* FePt2Ni8, (100) film, about 12 Å thick (on the ordered crystal's own axes): AM05 work function 4.5 eV
* orthorhombic CuMo₅Nb₆(001) (Immm, No. 71), film 6.7 angstroms in thickness: BEEF-vdW work function 5.0 eV
* AlAu₂Ti, (110) surface slab, film thickness ~9 Å: LDA work function 4.6 eV
* TaPt2Ni (Pmmn), (100) surface, 6.6 Å film: HSEsol+SOC work function 5.1 eV